First-principles data

| Formula | Space group | Case | Functional | Result |
|---|---|---|---|---|
| Cr$_{5}$Ir | P4/mmm, tetragonal | neutral missing Cr atom (14-fold site), periodic cell with 24 atoms | DFT (PBEsol) | density of states within about 0.4 eV of the Fermi level 1.133 states/eV per atom; spin polarisation near the Fermi level 3.18 % |
| Ti$_{2}$Mo$_{2}$S$_{7}$Te | P3m1, trigonal | - | HSE12s | largest spin moment on one atom 0.531 μB |
| Li$_{2}$BaMnV$_{2}$O$_{8}$ | P-3, trigonal | neutral missing O atom (4-fold site), periodic cell with 42 atoms | HSE06 hybrid DFT | calculated widest gap near the Fermi level 2.159 eV; calculated gap between filled and empty levels 2.159 eV; net spin moment of the cell 15 μB; largest spin moment on one atom 4.356 μB |
| Sr$_{2}$Pd$_{6}$Cu$_{3}$Ag | P-6m2, hexagonal | - | BEEF-vdW | volume 19 Å³/atom |
| TaTi3C4 | Cmmm | Mn substituting for Ti (site 1 of 2), 1 in 12 | DFT (PBEsol) | density of states within about 0.4 eV of the Fermi level 0.262 states/eV per atom; spin polarisation near the Fermi level -8.14 %; net spin moment of the cell 1.993 μB; largest spin moment on one atom 1.986 μB |
| ordered YGa$_{1.5}$Al$_{1.5}$ | R-3m, rhombohedral | neutral Al-on-Ga antisite defect, periodic cell with 32 atoms | HSE06 hybrid DFT | density of states within about 0.4 eV of the Fermi level 0.292 states/eV per atom |
| Ba$_{3}$Pd$_{2}$Ge$_{4}$ | C2/m, monoclinic | (110)-oriented surface, film 11.9 angstroms in thickness | DFT (PBEsol) | density of states within about 0.2 eV of the Fermi level 0.688 states/eV per atom |
| ThSe$_{2}$Cl$_{2}$ | C2/m, monoclinic | two-dimensional structure, layer count 3 | PET-MAD-S 1.6+D3(BJ) (machine-learned potential) | cleavage energy 0.3 J/m2 |